When a Nb-on-Al substitution in ScAl₇N₈ (#8) (alloy with ordered site occupancy, 2a crystallographic site with 4 adjacent nitrogen atoms, 1.91 Å away on average) is calculated with hybrid DFT (HSE06), the shortest Nb–N separation, defect charge +2 is 1.91 Å, the Nb dopant offset from the lattice site at q = +2 is 0.05 Å, the shortest Nb–N separation, defect charge +1 is 1.96 Å, the Nb dopant offset from the lattice site at q = +1 is 0.09 Å, the shortest Nb–N separation, defect charge 0 is 2.06 Å and the Nb dopant offset from the lattice site at q = 0 is 0.28 Å.